First-principles data

Compound & Case & Method & Remark & Change in the top electron barrier on going from the stoichiometric to the off-stoichiometric interface [eV] \\
\hline
a shorted capacitor of polar (Pca21) Hf0.5Zr0.5O2 (001) between Mo(110) electrodes & 8 cation planes thick, ordered alloy, bcc Mo strained to fit the film, abrupt single-domain model, polarization counted from cubic fluorite, with Ti in place of all the outermost cations at its top interface, polarized toward the top interface & r2SCAN+rVV10 & not checked against measurements & 0.59 \\
parallel-plate capacitor of wurtzite-type Al$_{0.67}$Sc$_{0.33}$N(0001) with both Al(111) plates grounded & 8 cation planes thick, ordered alloy with zigzag chains of the rarer cation, fcc Al strained to fit the film, abrupt single-domain model, with 1/3 N removed for each outermost cation at its top interface, polarized toward the top interface & LDA on r2SCAN+rVV10 geometries & not checked against measurements; an electrode reconstructed; a band edge may be pinned at the Fermi level; an electrode reconstructed in the reference capacitor & -0.55 \\
tetragonal (P4mm) PbTiO$_3$(001) sandwiched between SrO-terminated SrRuO$_3$(001) electrodes under short-circuit conditions & 17 cation planes thick, ending in TiO2, cubic perovskite SrRuO3 strained to fit the film, abrupt single-domain model, with Zr in place of all the outermost cations at its top interface, polarized away from the top interface & LDA on r2SCAN+rVV10 geometries & not checked against measurements; sensitive to spin; carriers spilled into the film in r2SCAN+rVV10, so barriers and fields reflect a pinned band edge, not the interface; sensitive to spin in the reference capacitor; carriers spilled into the film in r2SCAN+rVV10, so barriers and fields reflect a pinned band edge, not the interface in the reference capacitor & -0.39 \\
a shorted capacitor of polar (Pca21) Hf0.5Zr0.5O2 (001) between W(110) electrodes & 8 cation planes thick, ordered alloy, bcc W strained to fit the film, abrupt single-domain model, polarization counted from cubic fluorite, with Al in place of all the outermost cations and 1/2 O removed for each outermost cation at its top interface, polarized away from the top interface & r2SCAN+rVV10 & not checked against measurements & 0.78 \\